Mo (space group Im-3m), H–H interstitial–interstitial complex, supercell: 108 sites, separation: 2.20 Å, shared host neighbors: 2, Mo neighbors of each H: 4 | DFT-r2SCAN (remark: not checked against measurements) | binding energy (positive for attraction) 0.021 eV